First-principles data

r2SCAN+rVV10 run on bare (110) facet of InP, etch step (*P)2(*PF)InF → the surface without it + InF(g) (InF leaving; once the site has reacted with 1 F2), 1.47 nm^2 surface supercell (remark: the saddle covers only part of the step) finished: TS Bader partial charge on the reacting In atom = 1.05 e
r2SCAN+rVV10 run on bare (110) facet of InAs, etch step COF2(g) → COF (on 1 As) + F (on 1 In) (COF2 breaking its C-F bond), 1.57 nm^2 surface supercell (remark: the saddle covers only a later part of the step) finished: TS Bader partial charge on the reacting In atom = 0.84 e, TS Bader partial charge on the reacting As atom = -0.47 e, TS Bader partial charge on the reacting C atom = 1.74 e, TS Bader partial charge on the reacting F atom = -0.66 e